Crystal & Case & Functional & Remark & Result \\
\hline
loss of one H atom from adsorbed CH3N(CH2)CH3 to the Ru(0001) surface, leaving CH3N(CH)CH3* and H* & - & rev-vdW-DF2 & this method missed its lab check & energy barrier for the surface reaction from the adsorbed initial state 0.34 eV \\
the reaction iPr-amd* → CH3CH(CH2)NC(CH3)NCH(CH3)CH3* + H* on Co/Si-terminated CoSi(100) & iPr-amd: N,N'-diisopropylacetamidinate & r2SCAN+rVV10//rev-vdW-DF2 & the same calculation in rev-vdW-DF2 missed its lab check; the slab's lower magnetic state isn't used & energy barrier for the surface reaction from the adsorbed initial state 0.54 eV \\
elementary step CHCHC* + * → CHC* + CH* on Ir(211) & - & RPBE//rev-vdW-DF2 & - & energy barrier for the surface reaction from the adsorbed initial state 1.45 eV \\
the reaction CH2C(O)CHC(CH)O* → CH2C(O)CHCO* + CH* on Rh(111) & - & RPBE//rev-vdW-DF2 & - & energy barrier for the surface reaction from the adsorbed initial state 0.65 eV \\
reaction MoH2Cp2* → MoH2(cyclo[CCHCHCHCH])(Cp)* + H* on Mo(110) precovered with 1.1 (Cp) per nm² & 1.75 nm² cell & r2SCAN+rVV10//rev-vdW-DF2 & the same calculation in rev-vdW-DF2 missed its lab check on clean surfaces' barriers; it may split as it lands & energy barrier for the surface reaction from the adsorbed initial state 0.98 eV \\
Si2Cl6* decomposition to SiCl2SiCl3* + Cl* on the Si termination of C49-TiSi2(021) in the a < c < b cell setting & - & rev-vdW-DF2 & this method missed its lab check & energy barrier for the surface reaction from the adsorbed initial state 0.42 eV; transition-state energy relative to the gas-phase reactant -0.06 eV \\
reaction Ti(NH3)Cp2* → Ti(NH3)(Cp)* + (Cp)* on N/Ti-terminated TiN(100) & - & r2SCAN+rVV10//rev-vdW-DF2 & the same calculation in rev-vdW-DF2 missed its lab check; DFT didn't follow the whole path & energy barrier for the surface reaction from the adsorbed initial state 0.46 eV \\
loss of one H atom from adsorbed AlH3Cl to the Cu(111) surface, leaving AlH2Cl* and H* & - & r2SCAN+rVV10//rev-vdW-DF2 & the same calculation in rev-vdW-DF2 missed its lab check & energy barrier for the surface reaction from the adsorbed initial state 0.07 eV \\
elementary step Al(CH3)2Cl* + * → Al(CH3)2* + Cl* on θ-CuAl2(001) with Al termination & - & rev-vdW-DF2 & this method missed its lab check & energy barrier for the surface reaction from the adsorbed initial state 0.41 eV; transition-state energy relative to the gas-phase reactant -0.92 eV \\
loss of one H atom from adsorbed CH3OH to the surface, forming CH2OH* and H*, on Si-terminated TaSi2(10-12) & - & optB88-vdW//rev-vdW-DF2 & the same calculation in rev-vdW-DF2 missed its lab check & energy barrier for the surface reaction from the adsorbed initial state 1.39 eV; transition-state energy relative to the gas-phase reactant 0.77 eV \\